Calculated properties

orthorhombic Rb4KF5 (Immm, no. 71), neutral F monovacancy (V_F) (site 1 of 3), 30-atom cell by r2SCAN+D3(BJ)-ATM -> net μ_spin per cell 1 μB, max. atomic spin moment m_s 0.023 μB
SrCuF4 (I4/mcm), neutral F vacancy, 24-atom cell by r²SCAN (remark: doubtful) -> net μ_spin per cell 3 μB
tetragonal Ag2MnGeS4 (I-4, no. 82), neutral interstitial Cu atom (Cu_i), 32-atom cell by OFR2 (remark: doubtful) -> net μ_spin per cell 0.333 μB, max. atomic spin moment m_s 4.199 μB
cubic Laves phase UIr2, Y-on-U substitution (Y_U), 1 in 8 by HISS (remark: doubtful) -> net μ_spin per cell 16.7 μB
Nb4VC2N3 (P3m1), Co substituting for V, 1 in 4 by AM05 (remark: doubtful) -> net μ_spin per cell 0.997 μB
monoclinic SnGe2SiSe8 (P2, no. 3), Al-on-Ge substitution (Al_Ge) (site 2 of 2), 1 in 8 by r²SCAN (remark: doubtful: the moment doesn't fit the electron count, so bands are partly filled on this k-mesh) -> net μ_spin per cell 0.826 μB, max. atomic spin moment m_s 0.068 μB
rhombohedral ScVCr2O6 (R3, no. 146), Mg-on-Cr substitution (Mg_Cr) (site 1 of 2), 1 in 8 by r²SCAN -> net μ_spin per cell 14 μB, max. atomic spin moment m_s 2.532 μB
β-yttrium pyrosilicate (C2/m, no. 12), Sn-on-Y substitution (Sn_Y), 1 in 6 by MS1 -> net μ_spin per cell 0.999 μB, max. atomic spin moment m_s 0.434 μB
orthorhombic Li5PS4Cl2 (Amm2, no. 38), Bi-on-S substitution (Bi_S) (4-fold site), 25% Bi by DFT-LDA (remark: doubtful) -> net μ_spin per cell 0.000 μB, max. atomic spin moment m_s 0.000 μB
chalcopyrite silver indium selenide (I-42d, no. 122), Mo-on-In substitution (Mo_In), 1 in 8 by r²SCAN -> net μ_spin per cell 1.074 μB, max. atomic spin moment m_s 0.907 μB
orthorhombic RbCu2Br3 (Cmcm, no. 63), neutral interstitial Cu (Cu_i), 24-atom cell by GGA-PBEsol (remark: doubtful: the moment doesn't fit the electron count, so bands are partly filled on this k-mesh) -> net μ_spin per cell 0.789 μB, max. atomic spin moment m_s 0.145 μB
tetragonal Rb2MnF5 (P4/mmm, no. 123), neutral interstitial H atom (H_i), 32-atom cell by r²SCAN (remark: doubtful) -> net μ_spin per cell 0.018 μB, max. atomic spin moment m_s 3.830 μB